rhombohedral GaBPAs (R3m), under biaxial strain of +2.4% in the (0001) plane, other dimensions fixed
functional: BEEF-vdW
lowest optical phonon at the zone centre (negative if imaginary): 100.3 cm⁻¹

orthorhombic C₄H₁₀N₂O₂ (Pnma)
functional: PBEsol+D3
hole mass (harmonic mean over directions): 3.140 m_e

A15 V₃Pb (Pm-3n)
functional: LDA
density of states within about 0.2 eV of the Fermi level: 1.582 states/eV per atom

monoclinic LaY₄LuO₉ (Cm)
functional: SevenNet-0 (machine-learned potential)
remark: without LO-TO splitting
top optical phonon: 591 cm-1

rhombohedral gallium phosphide (GaP) (R-3m), +1.5% [11-20]/[1-100] shear strain
functional: PBEsol
mean distance to the nearest neighbour: 2.283 Å
shortest distance from P to its first shell of neighbours: 2.203 Å
longest distance from P to its first shell of neighbours: 2.375 Å

BaZrIrAl (F-43m)
functional: LDA
remark: doubtful: the cell is unstable against strain in DFT
elastic constant C11: 156.8 GPa
elastic constant C12: 94.98 GPa
elastic constant C44: -17.05 GPa

trigonal Er₂CCl₂ (P-3m1)
functional: HSE06+D3(BJ)
mean electron mass: 0.41 m_e

trigonal Ta₃CrW₂C₃ (P3m1), lattice fixed to that of Ta₃NbW₂C₃
functional: PBEsol
calculated band gap: 0.00 eV

cubic LaHg₂Cd (Fm-3m), lattice fixed to that of LaHg₂Tl
functional: PET-MAD-S 1.6 (machine-learned potential)
longitudinal speed of sound in a polycrystal: 2.491 km/s
transverse speed of sound in a polycrystal: 1.147 km/s
elastic Debye temperature: 129.7 K

monoclinic Sr₄SbPBr₂ (P2₁/m)
functional: PBEsol
remark: doubtful
mean electron mass: 0.39 m_e

monoclinic Li₂BaGeSTeSe₂ (Cm)
functional: r2SCAN
mean electron mass: 0.40 m_e

tetragonal Ta₄Pt₅Pd (P4/mmm)
functional: EAM (force field)
remark: doubtful: it relaxed to a cell whose proportions differ from the given one's by over 8%
volume: 16.2 Å³/atom

La3Si4Sn2 (C2/m)
functional: r2SCAN
density of states within about 0.2 eV of the Fermi level: 0.528 states/eV per atom

tetragonal Fe₃CoMnNi (P4mm), under biaxial strain of +1.6% in the (001) plane, other dimensions fixed
functional: rMS-RPBEl
density of states within about 0.2 eV of the Fermi level: 1.012 states/eV per atom
spin polarisation near the Fermi level: -39.12 %
largest spin moment on one atom: 2.956 μB

LaAg3Sb2 (P-3m1)
functional: SOGGA
energy of formation: -0.44 eV/atom

triclinic Fe₄P₅O₁₃ (P-1)
functional: HSE06
remark: not the ground state; doubtful: the cells may be in different spin or electronic states, so their differences needn't come from the stated change
net moment: 0.82 μB/atom

tetragonal PdPtSi₂ (P4mm), under uniaxial strain of +1% in the [100] direction
functional: PBEsol
volume: 14.2 Å³/atom

monoclinic C₆H₁₆ClIN₂Zn (C2/c), at p = 2 GPa
functional: HSE06+D3(BJ)
calculated smallest direct gap: 6.060 eV

monoclinic NbMo₃Se₆Te₂ (Cm)
functional: vdW-DF-C09
density of states within about 0.4 eV of the Fermi level: 0.333 states/eV per atom

orthorhombic dicobalt nitride (Co₂N) (Pbcn)
functional: r2SCAN
density of states within about 0.4 eV of the Fermi level: 0.956 states/eV per atom
energy relative to the Pnnm structure: 4.30 meV/atom

tetragonal HfNi₂Zn (P4/mmm)
functional: r2SCAN+rVV10
energy of formation: -0.34 eV/atom

MnFeIr2Co2In2 (P-4m2), P-4m2 order with 67% unlike pairs
functional: vdW-DF2
remark: doubtful: it includes the strain energy of another functional's geometry
energy relative to the P-4m2 order with 100% unlike pairs: 53.14 meV/atom

monoclinic Si₂H₂Cl₄ (P2₁/c), ε = +1.5% along [001], all other strain components zero
functional: rVV10
calculated band gap: 4.42 eV

Cu9In2Ge (P4/mmm)
functional: r2SCAN
bulk modulus: 133 GPa